Crystal & Symmetry & Method & Result \\
\hline
Cd$_5$V$_3$O(PO$_4$)$_6$ & C2/c, no. 15 & r2SCAN+U & average volume of cadmium atoms by Bader partitioning 15.0 Å³; average volume of vanadium atoms by Bader partitioning 8.0 Å³; average volume of phosphorus atoms by Bader partitioning 2.8 Å³; average volume of oxygen atoms by Bader partitioning 14.2 Å³ \\
κ-AlF$_3$ & - & DFT-r2SCAN & average volume of aluminum atoms by Bader partitioning 3.0 Å³; average volume of fluorine atoms by Bader partitioning 13.9 Å³ \\
Al$_2$Si$_2$O$_7$ & C2/m, no. 12 & DFT-r2SCAN & average volume of aluminum atoms by Bader partitioning 3.5 Å³; average volume of silicon atoms by Bader partitioning 2.6 Å³; average volume of oxygen atoms by Bader partitioning 13.6 Å³ \\
FeNi$_3$ & I4/mmm, no. 139 & DFT-r2SCAN & average volume of iron atoms by Bader partitioning 10.2 Å³; average volume of nickel atoms by Bader partitioning 11.1 Å³ \\
Nb$_2$RhAu$_2$ & Immm, no. 71 & DFT-r2SCAN & average volume of niobium atoms by Bader partitioning 13.9 Å³; average volume of rhodium atoms by Bader partitioning 17.6 Å³; average volume of gold atoms by Bader partitioning 18.8 Å³ \\
LiPd$_2$Au$_5$ & I4/mmm, no. 139 & DFT-r2SCAN & average volume of lithium atoms by Bader partitioning 3.4 Å³; average volume of palladium atoms by Bader partitioning 15.6 Å³; average volume of gold atoms by Bader partitioning 19.4 Å³ \\
CaIrPtAl$_2$ & P4/nmm, no. 129 & DFT-r2SCAN & average volume of calcium atoms by Bader partitioning 13.3 Å³; average volume of iridium atoms by Bader partitioning 27.9 Å³; average volume of platinum atoms by Bader partitioning 37.1 Å³; average volume of aluminum atoms by Bader partitioning 6.8 Å³ \\
C$_{18}$H$_{12}$Cl$_3$OP & P$\bar{1}$, no. 2 & r2SCAN+rVV10 & average volume of carbon atoms by Bader partitioning 11.3 Å³; average volume of hydrogen atoms by Bader partitioning 6.2 Å³; average volume of phosphorus atoms by Bader partitioning 5.0 Å³; average volume of oxygen atoms by Bader partitioning 18.8 Å³; average volume of chlorine atoms by Bader partitioning 30.5 Å³ \\
InRhTeO6 & P-31c & DFT-r2SCAN & average volume of indium atoms by Bader partitioning 11.9 Å³; average volume of rhodium atoms by Bader partitioning 11.7 Å³; average volume of tellurium atoms by Bader partitioning 8.6 Å³; average volume of oxygen atoms by Bader partitioning 12.2 Å³ \\
YMn2Ge2 & I4/mmm & DFT-r2SCAN & average volume of yttrium atoms by Bader partitioning 16.2 Å³; average volume of manganese atoms by Bader partitioning 14.2 Å³; average volume of germanium atoms by Bader partitioning 23.0 Å³ \\
YAu5 & P-62m & DFT-r2SCAN & average volume of yttrium atoms by Bader partitioning 13.5 Å³; average volume of gold atoms by Bader partitioning 20.2 Å³ \\
MnFe$_3$ & P$\bar{6}$m2, no. 187 & DFT-r2SCAN & average volume of manganese atoms by Bader partitioning 12.6 Å³; average volume of iron atoms by Bader partitioning 13.0 Å³ \\